Simulation summary

When Bi on the In site (Bi_In) in bixbyite In₂O₃ in #206 (charge +1, spin 1/2, on the In site with 6 O at a mean 2.19 Å, about C2 symmetry, nucleus: In with 6 O at 2.11 to 2.26 Å, 3.44 Å from the atom with the most spin, mean of 2 alike) is calculated with DD-PBE0 on HSE06 geometries (remark: the isotropic part lacks core polarization), the isotropic ¹¹⁵In hyperfine coupling a is -13.7 MHz and the axial ¹¹⁵In hyperfine coupling b (A∥ = a + 2b) is -0.38 MHz.